Calculated properties

compound & symmetry & system & theory & remark & result \\
\hline
fcc calcium metal & Fm-3m & single-crystalline, (001) top surface, in-plane current with I ⟂ [110], specularity parameter p = 0 at all surfaces & r2SCAN + a Boltzmann size-effect model & - & film resistivity ρ at t = 5 nm, T = 295 K 20.8 μΩ cm; film resistivity ρ at t = 10 nm, T = 295 K 14.0 μΩ cm; film resistivity ρ at t = 20 nm, T = 295 K 10.1 μΩ cm \\
the gas-phase reaction PMe2(nPr) → PMe2 + nPr & - & - & a collision-limit estimate on CCSD(T)//PBE0-D3(BJ) & not checked against measurements & log₁₀ of the upper-bound high-pressure-limit rate coefficient in s⁻¹ at 200 °C -13.1; log₁₀ of the upper-bound high-pressure-limit rate coefficient in s⁻¹ at 300 °C -7.3; log₁₀ of the upper-bound high-pressure-limit rate coefficient in s⁻¹ at 400 °C -3.3 \\
rhombohedral ZnInGaO4 (IGZO) & R3m & Ge_{Zn} center, ordered structure, charge state +2, phonon-carrier scattering neglected, defect concentration 1×10²⁰ cm⁻³, directionally averaged & r2SCAN + T-matrix and Boltzmann transport & this method missed its lab check on dopants that give free carriers; the defect's scattering is probably a little low; the real, disordered material conducts heat much less well; probably a little high, from the phonon mesh & relative decrease in lattice thermal conductivity κL at 300 K 16 %; extra thermal resistivity at T = 300 K 7.4 m K/kW \\
zinc-blende InP & F-43m & Ga on P's site, net spin 2 μB at charge +2 and 3 μB at charge +1 & r²SCAN & one charge is never the lowest (negative U); the same atoms are lower as another defect; the spin is unsure; one charge would lose its carrier to a band; from an extrapolated curve; such values missed their lab check & ΔE_rel at q = +2, initial geometry q = +1 0.09 eV; HR factor, q = +2, starting at the q = +1 geometry 8.7 \\
elementary step Ta(NH)F5(ad) → TaF5(ad) + NH(ad) on ε-TaN(10-11) terminated by N atoms & - & - & rev-vdW-DF2 & the barrier may be far too high, as the path may not begin at the reactant's lowest pose & dTS(Ta-N), breaking bond 2.58 Å; magnitude of the TS imaginary frequency with the slab atoms held fixed 159 cm⁻¹; net atomic Bader charges summed over the adsorbate in the transition state -1.42 e; zero-point vibrational energy correction to the forward reaction barrier -0.05 eV \\
gas-phase dissociative ionization e⁻ + ZrCpF → ZrF⁺ + Cp + 2 e⁻ & - & - & B2GP-PLYP-D3(BJ)//ωB97X-D3(BJ) & not checked against measurements & thermodynamic energy threshold E_thr at 0 K 11.53 eV \\
the aqueous oxidation of the Ge-Si bond of GeH(SiH3)F-SiH3 (a cluster model of SiGe) by peracetic acid & - & 3 further explicit waters, etchant at 1 mol/L, multistep oxidation & LC-ωPBE-D3(BJ)/SMD//B3LYP-D4 & this method missed its lab check; the change with temperature is unreliable; ωB97M-V's barriers for Ge and SiGe are far above those from measured etch rates & decadic logarithm of the Eyring–Polanyi rate per bond in s⁻¹ at 80 °C with etchant at 1 mol dm⁻³ -4.8 \\
Ta3AlC2 & P63/mmc & - & RPBE & not checked against measurements & total Fermi surface area, summed over both spins 4.13 Å⁻²; mean Fermi velocity vF 4.61 ×10⁵ m/s; density of states at the Fermi level 0.0778 states/(eV atom) \\